Simulation summary

According to r2SCAN, an H interstitial near where Al2O3 meets the (0001) face of GaN (2.0 Å from interface 2 into the amorphous Al2O3 layer, N-polar GaN(000-1) in contact with a-Al2O3, +1 charge state bonded to 1 O, -1 charge state bonded to 2 Al) (remark: one site in one model; its depth differs with its charge; the same calculation in HSE06 missed its lab check) has an effective U for charge state 0 of -2.86 eV. According to r2SCAN, interstitial carbon near the 4H-SiC(1-100)/SiO2 interface (0.1 Å into the amorphous SiO2 from interface 1, bonded to 1 C + 1 O + 1 Si at charge +2, bonded to 1 C + 3 Si at charge -2) (remark: one site in one model; includes a wider rearrangement of the stack; the same calculation in HSE06 missed its lab check) has an effective U for charge state +1 of 0.15 eV, an effective U for charge state 0 of 1.88 eV and an effective U for charge state -1 of 0.59 eV. At the HSE06 level, the N_O defect in amorphous InGaZnO4 with a low mass density of 5.53 g cm⁻³ (O site originally coordinated by two Ga at 1.81 and 1.90 Å and one In at 2.14 Å) (remark: a learned potential made the glass; not checked against measurements, and a related check on crystals missed; a single hole may be bound too weakly; one site in one model) shows an effective U of the defect of 0.77 eV. According to HSE06 (relaxed in HSE06), substitutional N on the O site in amorphous In-Zn-O (In:Zn = 1:5) (O site, originally CN = 4 with r(O–Zn) = 1.95, 1.96, 1.96, 2.01 Å) (remark: a learned potential made the glass; not checked against measurements, and a related check on crystals missed; one site in one model) has an effective U of the defect of -0.39 eV. At the r2SCAN level, self-trapped holes (peroxide, charge state +2) in amorphous In-Ga-O (In:Ga = 2:1) (on atoms within a few Å of an O site at the VBM, initial O–In bond lengths 2.14, 2.19, 2.20 and 2.27 Å) (remark: a learned potential made the glass; not checked against measurements, and a related check on crystals missed; a single hole may be bound too weakly; one site in one model) shows an effective U of the defect of -0.44 eV. At the HISS level, self-trapped holes (peroxide, charge state +2) in amorphous In-Ga-O (In:Ga = 1:1) (on atoms no more than a few Å from an O site at the VB top that originally had one Ga–O bond of 1.91 Å and In–O bonds of 2.04 and 2.13 Å) (remark: a learned potential made the glass; not checked against measurements, and a related check on crystals missed; a single hole may be bound too weakly; one site in one model) shows an effective U of the defect of -0.02 eV. According to HSE06 (relaxed in HSE06), interstitial oxygen in amorphous indium gallium zinc oxide (In:Ga:Zn = 1:4:1) (O_a–O_b peroxo species when q = 0, r(O_a–Ga) = 1.92, 1.95 Å, r(O_b–Ga) = 2.03 Å, r(O_b–Zn) = 2.06 Å) (remark: a learned potential made the glass; not checked against measurements, and a related check on crystals missed; one site in one model) has an effective U of the defect of -0.62 eV. According to r2SCAN+rVV10, an S vacancy near the interface of amorphous Al2O3 on monolayer MoS2 (1.5 Å into the monolayer MoS2 from interface 2, at a site bonded to 3 Mo) (remark: one site in one model; a nearby site is lower; a lower state of another sort isn't counted; a broken-symmetry spin state; the same calculation in HSE06 missed its lab check) has an effective U for charge state -1 of 0.60 eV. According to r2SCAN, N_O in amorphous In-Ga-Zn-O (In:Ga:Zn = 1:1:2) (O site, first shell in the undefected cell: 2 Zn at 1.97, 2.07 Å + 2 In at 2.13, 2.29 Å) (remark: a learned potential made the glass; not checked against measurements, and a related check on crystals missed; a single hole may be bound too weakly; one site in one model) has an effective U of the defect of 0.63 eV. According to r2SCAN, V_O defect in the interface region of SiO2 on Si(110) (0.2 Å from interface 1 in a-SiO2, coordinated by 2 Si) (remark: one site in one model; not converged with the cell's size; the same calculation in HSE06 missed its lab check) has an effective U for charge state +1 of -1.59 eV. According to HSE06, interstitial oxygen in amorphous indium gallium zinc oxide (In:Ga:Zn = 2:1:1) (at a site where it rests at charge 0 as a peroxide ion, with O bonded to Zn at 2.09 Å, Zn at 2.13 Å, In at 2.36 Å, and O bonded to Ga at 1.95 Å, Zn at 2.08 Å, In at 2.36 Å) (remark: a learned potential made the glass; not checked against measurements, and a related check on crystals missed; a single hole may be bound too weakly; one site in one model; includes a lasting rearrangement of the glass) has an effective U of the defect of -1.03 eV. According to HSE06, O_i defect in amorphous In-Zn oxide, cation ratio In:Zn = 1:3 (at a site where it rests at charge 0 as a peroxide ion, with O bonded to Zn at 1.98 Å, In at 2.18 Å, and O bonded to Zn at 1.94 Å, Zn at 2.08 Å, In at 2.27 Å) (remark: a learned potential made the glass; not checked against measurements, and a related check on crystals missed; a single hole may be bound too weakly; one site in one model; includes a lasting rearrangement of the glass) has an effective U of the defect of -0.78 eV. According to HISS, interstitial O in amorphous In2O3 (at a site where it rests at charge 0 as a peroxide ion, with O bonded to In at 2.17 Å, In at 2.46 Å, In at 2.46 Å, and O bonded to In at 2.12 Å, In at 2.22 Å) (remark: a learned potential made the glass; not checked against measurements, and a related check on crystals missed; a single hole may be bound too weakly; one site in one model; includes a lasting rearrangement of the glass) has an effective U of the defect of -1.12 eV. According to HISS, interstitial O in amorphous Ga-Zn oxide (Ga:Zn = 1:2) (at a site where it rests at charge 0 as a peroxide ion, with O bonded to Ga at 1.89 Å, Zn at 1.98 Å, and O bonded to Zn at 1.96 Å, Zn at 1.98 Å) (remark: a learned potential made the glass; not checked against measurements, and a related check on crystals missed; a single hole may be bound too weakly; one site in one model) has an effective U of the defect of -0.38 eV. At the HISS level, a Ga dangling bond (backed by two As and one O) near the interface of Al2O3 on cation-terminated In0.5Ga0.5As(001) (0.3 Å into the In0.5Ga0.5As from interface 2, the lower cation-terminated (001) face of In0.5Ga0.5As against Al2O3) (remark: one site in one model; its depth differs with its charge; the same calculation in HSE06 failed its lab check on Si and SiC) shows an effective U for charge state 0 of -0.21 eV. According to r2SCAN, hydrogen interstitial close to the amorphous Al2O3/amorphous InGaZn4O7 interface (host a-Al2O3, depth from interface 2: 1.5 Å, bonded neighbors: 1 O at q = +1, 2 Al at q = -1) (remark: one site in one model; its depth differs with its charge; the same calculation in HSE06 missed its lab check) has an effective U for charge state 0 of -3.59 eV. According to TASK, an O vacancy near the interface of HfSiO4 on Si(001) (0.4 Å into the amorphous HfSiO4 from interface 1, the upper (001) face of Si against HfSiO4, at a site bonded to 1 Hf + 1 Si) (remark: one site in one model; a lower structure may be missing; the same calculation in HSE06 missed its lab check) has an effective U for charge state +1 of 0.01 eV. According to HSE06 (relaxed in HSE06), N_O in amorphous In-Ga-Zn-O (In:Ga:Zn = 2:1:3) (oxygen site, original nearest neighbors: Ga 1.87 Å, Zn 1.97 Å, Zn 2.02 Å, Zn 2.20 Å) (remark: a learned potential made the glass; not checked against measurements, and a related check on crystals missed; one site in one model) has an effective U of the defect of -0.04 eV. According to r2SCAN+rVV10, a Se vacancy near the interface of amorphous HfO2 on monolayer WSe2 (in monolayer WSe2, 1.6 Å from interface 1, coordinated by 3 W) (remark: one site in one model; the same calculation in HSE06 missed its lab check) has an effective U for charge state -1 of 0.48 eV and an effective U for charge state -2 of 0.60 eV. According to DD-PBE0, N_O in amorphous In-Ga-Zn-O (In:Ga:Zn = 1:2:1) (oxygen position formerly bound to two gallium atoms at 1.95 and 1.98 Å, zinc at 2.03 Å and indium at 2.16 Å) (remark: a learned potential made the glass; not checked against measurements, and a related check on crystals missed; a single hole may be bound too weakly; one site in one model) has an effective U of the defect of -1.04 eV. At the r2SCAN level, V_O near the m-HfO2(001)/a-SiO2 interface (distance from interface 2 into m-HfO2: 1.7 Å, site bonded to 3 hafnium atoms) (remark: one site in one model; the same calculation in HSE06 missed its lab check) shows an effective U for charge state 0 of 1.30 eV and an effective U for charge state -1 of 0.08 eV. According to r2SCAN, substitutional N on the O site in amorphous In-Zn-O (In:Zn = 5:1) (in place of an O atom that had three In nearest neighbors at 2.04, 2.11 and 2.15 Å) (remark: a learned potential made the glass; not checked against measurements, and a related check on crystals missed; a single hole may be bound too weakly; one site in one model; the holes would rather be in the valence band) has an effective U of the defect of 0.87 eV. At the TASK level, an O vacancy near the interface of amorphous SiO2 on amorphous InGaZnO4 (4.2 Å into the amorphous InGaZnO4 from interface 1, at a site bonded to 1 Ga + 2 In) (remark: one site in one model; a nearby site is lower; a lower state of another sort isn't counted; not converged with the cell's size; a lower structure may be missing; the same calculation in HSE06 missed its lab check) shows an effective U for charge state +1 of -0.72 eV.